DFT results

r2SCAN+rVV10 predicts that an O atom (in C4FeO4; bonded to C; one of 2 alike) of the adsorbed product of the step Fe(CO)5 → Fe(CO)4* + CO on hydroxylated (-111) surface of monoclinic HfO2 with 2.3 terminal and 2.3 bridging OH groups per nm² (at a coverage of 0.76/nm²) (remark: the product may have lower forms) has a bonded O–C distance of 1.14 angstrom and a height above the topmost non-hydrogen atom of the adsorbate-free surface of 3.5 angstrom.